First-principles data

Q: What does hybrid DFT (HSE06) give for triclinic NbNi$_{8}$Pb$_{7}$I$_{8}$O$_{48}$ (space group P1) (remark: the magnetic order is undecided)?
A: The net moment is 0.07 μB/atom.

Task: estimate the DFT (r2SCAN) result for monoclinic mercury zinc palladium selenide Hg$_{24}$Zn$_{7}$PdSe$_{32}$ (space group C2).
Answer: net moment 0.00 μB/atom